Simulation summary

Within DFT-r2SCAN, MnRh2IrS8 (P2/m) is found to have a S 3p orbital occupancy per atom of 4.3 and a DOS-weighted average of E − EF over occupied S 3p states of -5.35 eV.

Within DFT-r2SCAN, In₆S₇ (P2₁/m) is found to have an In 5s orbital occupancy per atom of 1.1, a barycentre of the filled part of the In 5s band referenced to the valence band edge Ev of -5.36 eV, an In 5p orbital occupancy per atom of 1.4, a S 3p orbital occupancy per atom of 4.6 and a barycentre of the filled part of the S 3p band referenced to the valence band edge Ev of -3.28 eV.

ZrNiGa₂ (Cmcm) was studied in DFT-r2SCAN, where its Ga 4p orbital occupancy per atom equals 2.4 and its DOS-weighted average of E − EF over occupied Ga 4p states equals -3.77 eV.

SrCaAgGa (Amm2) was studied in DFT-r2SCAN, where its Ag 4d orbital occupancy per atom equals 9.9, its DOS-weighted average of E − EF over occupied Ag 4d states equals -5.15 eV, its Ga 4s orbital occupancy per atom equals 1.7, its DOS-weighted average of E − EF over occupied Ga 4s states equals -5.93 eV, its Ga 4p orbital occupancy per atom equals 3.1 and its DOS-weighted average of E − EF over occupied Ga 4p states equals -1.43 eV.

Within DFT-r2SCAN, ScAlN₂ (Pmc2₁) is found to have a Sc 3d orbital occupancy per atom of 1.4, a barycentre of the filled part of the Sc 3d band referenced to the valence band edge Ev of -1.94 eV, an Al 3p orbital occupancy per atom of 0.8, a barycentre of the filled part of the Al 3p band referenced to the valence band edge Ev of -2.93 eV, a N 2p orbital occupancy per atom of 4.4 and a barycentre of the filled part of the N 2p band referenced to the valence band edge Ev of -1.93 eV.

La₃Ir₄Ga₇ (C2/m) was studied in DFT-r2SCAN, where its Ga 4s orbital occupancy per atom equals 1.1, its DOS-weighted average of E − EF over occupied Ga 4s states equals -6.60 eV, its Ga 4p orbital occupancy per atom equals 2.0 and its DOS-weighted average of E − EF over occupied Ga 4p states equals -3.38 eV.

HgFe(SCN)₄ (I4̄) was studied in DFT-r2SCAN, where its N 2p orbital occupancy per atom equals 3.8, its barycentre of the filled part of the N 2p band referenced to the valence band edge Ev equals -5.40 eV, its S 3p orbital occupancy per atom equals 4.3 and its barycentre of the filled part of the S 3p band referenced to the valence band edge Ev equals -3.90 eV.

K4CaU3S12 (Im-3m) was studied in r2SCAN+rVV10, where its K 3p orbital occupancy per atom equals 6.0, its barycentre of the filled part of the K 3p band referenced to the valence band edge Ev equals -13.35 eV, its U 6d orbital occupancy per atom equals 3.0, its U 5f orbital occupancy per atom equals 2.8, its barycentre of the filled part of the U 5f band referenced to the valence band edge Ev equals -1.68 eV and its S 3p orbital occupancy per atom equals 4.5.

weberite-type Ag₂CoGaF₇ was studied in r2SCAN+U, where its Ag 4d orbital occupancy per atom equals 10, its barycentre of the filled part of the Ag 4d band referenced to the valence band edge Ev equals -1.11 eV, its Co 3d orbital occupancy per atom equals 7.1, its barycentre of the filled part of the Co 3d band referenced to the valence band edge Ev equals -2.20 eV, its Ga 4s orbital occupancy per atom equals 0.4 and its barycentre of the filled part of the Ga 4s band referenced to the valence band edge Ev equals -7.78 eV.

NaLiPdF₅ (C2/c) was studied in DFT-r2SCAN, where its Pd 4d orbital occupancy per atom equals 7.9, its barycentre of the filled part of the Pd 4d band referenced to the valence band edge Ev equals -3.23 eV, its F 2p orbital occupancy per atom equals 5.7 and its barycentre of the filled part of the F 2p band referenced to the valence band edge Ev equals -4.18 eV.

Within DFT-r2SCAN, NiPd₃Cu₁₂ (P4/mmm) is found to have a Ni 3d orbital occupancy per atom of 9.0, a DOS-weighted average of E − EF over occupied Ni 3d states of -1.21 eV, a Pd 4d orbital occupancy per atom of 9.5, a DOS-weighted average of E − EF over occupied Pd 4d states of -3.01 eV, a Cu 3d orbital occupancy per atom of 9.8 and a DOS-weighted average of E − EF over occupied Cu 3d states of -2.60 eV.

Within r2SCAN+rVV10, Rb3NdBi2S6 (C2/m) is found to have a S 3p orbital occupancy per atom of 4.9 and a barycentre of the filled part of the S 3p band referenced to the valence band edge Ev of -1.56 eV.